Computed values

| Formula | Space group | Case | Method | Result | observed |
|---|---|---|---|---|---|
| YAP (YAlO3) | - | - | r2SCAN meta-GGA | density 5.35 g/cm³; energy above competing phases -2 meV/atom; cohesive energy 6.89 eV/atom | density = 5.35 g/cm³ (orthorhombic, single crystal, undoped) |
| NaMgBi | Cmc2_1, orthorhombic | - | r2SCAN+rVV10, at 0 K, by one route | spontaneous polarisation 15.1 μC/cm² | - |
| Na2MgGeO4 | Pc, monoclinic | element: Na | a learned potential, harmonic, on a structure that the potential relaxed and DFT didn't | lowest optical phonon at Γ (negative if imaginary) by a learned potential 113 cm⁻¹; highest phonon at Γ without the LO shift by a learned potential 809 cm⁻¹; lowest phonon among the waves that double the cell (negative if imaginary) by a learned potential 77 cm⁻¹; most imaginary phonon (negative, or 0 if there is none) by a learned potential 0 cm⁻¹; top of the phonon spectrum by a learned potential 846 cm⁻¹; mean phonon frequency by a learned potential 367 cm⁻¹ | - |
| Li2PtSn | F-43m, cubic | - | r2SCAN meta-GGA | share of sunlight that a flat surface absorbs 22 %; plasmonic quality −ε1/ε2 at 633 nm 4.20; reflectance at 633 nm 88 %; transmittance of daylight through a film 10 nm thick 67 %; contrast of the reflectance between polarisations at 633 nm 0 points; ratio of the second-greatest to the greatest of the three principal plasma energies 1 | - |
| YPt2In | P63/mmc | - | DFT (PBEsol) | net magnetic moment 0.00 μB per atom | - |
| Li2Mg4Hf9N14 | P-3m1, trigonal | - | r2SCAN+rVV10 | net magnetic moment 0.00 μB per atom | - |
| LaCo2H6 | P6/mmm, hexagonal | without spin polarization | r2SCAN meta-GGA | volume 8.3 Å³ per atom | - |
| Li4Ba3Si2N6 | C2/m, monoclinic | - | r2SCAN meta-GGA | formation energy -0.97 eV per atom | - |